Within the study of adsorption in BEEF-vdW (on RPBE's structures), a (0001)-oriented Ga4LiNi3 surface (#166) is found to have a BEEF-vdW error estimate for E_ads(H) of 0.09 eV, a BEEF-vdW ensemble spread in ΔE_ads(CO) of 0.26 eV and a Bayesian error estimate (BEEF-vdW) for the difference in hydrogen and CO adsorption energies of 0.19 eV. Within the study of adsorption in BEEF-vdW (on RPBE's structures), the (211) surface of Zr6AuIn (Pm-3) is found to have a BEEF-vdW error estimate for E_ads(H) of 0.08 eV. The (001) surface of TiWCu (P4/nmm) was studied in the study of adsorption in BEEF-vdW (on RPBE's structures), where its BEEF-vdW error estimate for E_ads(H) equals 0.10 eV. a (1 3 0)-oriented B3Mo3Ni surface (#63) was studied in the study of adsorption in BEEF-vdW (on RPBE's structures), where its BEEF-vdW error estimate for E_ads(H) equals 0.07 eV, its BEEF-vdW ensemble spread in ΔE_ads(CO) equals 0.18 eV and its Bayesian error estimate (BEEF-vdW) for the difference in hydrogen and CO adsorption energies equals 0.15 eV. a (10-11)-oriented AlB2-type magnesium diboride surface (#191) was studied in the study of adsorption in BEEF-vdW (on RPBE's structures), where its BEEF-vdW error estimate for E_ads(H) equals 0.08 eV. Within the study of adsorption in BEEF-vdW (on RPBE's structures), a (1 0 1)-oriented HoPd2Si surface (#62) is found to have a BEEF-vdW error estimate for E_ads(H) of 0.10 eV, a BEEF-vdW error estimate for E_ads(O) of 0.29 eV and a BEEF-vdW ensemble uncertainty in the adsorption energy difference between H and O of 0.21 eV. Within the study of adsorption in BEEF-vdW (on RPBE's structures), a (1 1 0)-oriented Al4Co5Fe surface (#123) is found to have a BEEF-vdW error estimate for E_ads(H) of 0.09 eV, a BEEF-vdW ensemble spread in ΔE_ads(CH3) of 0.15 eV and a Bayesian error estimate (BEEF-vdW) for the difference in hydrogen and CH3 adsorption energies of 0.08 eV. Within the study of adsorption in BEEF-vdW (on RPBE's structures), a (2 1 0)-oriented MgPrRh surface (#62) is found to have a BEEF-vdW error estimate for E_ads(H) of 0.06 eV, a BEEF-vdW ensemble spread in ΔE_ads(CO) of 0.21 eV and a Bayesian error estimate (BEEF-vdW) for the difference in hydrogen and CO adsorption energies of 0.19 eV. Within the study of adsorption in BEEF-vdW (on RPBE's structures), a (10-12)-oriented GaNdZn surface (#186) is found to have a BEEF-vdW error estimate for E_ads(H) of 0.07 eV, a BEEF-vdW ensemble spread in ΔE_ads(CO) of 0.19 eV and a Bayesian error estimate (BEEF-vdW) for the difference in hydrogen and CO adsorption energies of 0.14 eV. a (1 1 0)-oriented L21 Co2GeZn surface was studied in the study of adsorption in BEEF-vdW (on RPBE's structures), where its BEEF-vdW error estimate for E_ads(H) equals 0.09 eV, its BEEF-vdW ensemble spread in ΔE_ads(CO) equals 0.14 eV and its Bayesian error estimate (BEEF-vdW) for the difference in hydrogen and CO adsorption energies equals 0.09 eV. Within the study of adsorption in BEEF-vdW (on RPBE's structures), a (0 0 1)-oriented orthorhombic Ni3Sb surface is found to have a BEEF-vdW error estimate for E_ads(H) of 0.09 eV, a BEEF-vdW ensemble spread in ΔE_ads(OOH) of 0.33 eV and a Bayesian error estimate (BEEF-vdW) for the difference in hydrogen and OOH adsorption energies of 0.33 eV. a (1 0 -1)-oriented Li7Pd5 surface (#12) was studied in the study of adsorption in BEEF-vdW (on RPBE's structures), where its BEEF-vdW error estimate for E_ads(H) equals 0.10 eV, its BEEF-vdW error estimate for E_ads(S) equals 0.17 eV and its BEEF-vdW ensemble uncertainty in the adsorption energy difference between H and S equals 0.12 eV. The (111) surface of Cu3SbS4 (P-43m) was studied in the study of adsorption in BEEF-vdW (on RPBE's structures), where its BEEF-vdW error estimate for E_ads(H) equals 0.12 eV. Within the study of adsorption in BEEF-vdW (on RPBE's structures), a (10-14)-oriented La2Te surface (#166) (slab: large) is found to have a BEEF-vdW error estimate for E_ads(H) of 0.22 eV, a BEEF-vdW error estimate for E_ads(S) of 0.35 eV and a BEEF-vdW ensemble uncertainty in the adsorption energy difference between H and S of 0.21 eV. a (3 0 1)-oriented LuPt8 surface (#139) was studied in the study of adsorption in BEEF-vdW (on RPBE's structures), where its BEEF-vdW error estimate for E_ads(H) equals 0.07 eV, its BEEF-vdW error estimate for E_ads(S) equals 0.31 eV and its BEEF-vdW ensemble uncertainty in the adsorption energy difference between H and S equals 0.28 eV. a (2 0 1)-oriented Si2WZr2 surface (#127) was studied in the study of adsorption in BEEF-vdW (on RPBE's structures), where its BEEF-vdW error estimate for E_ads(H) equals 0.05 eV.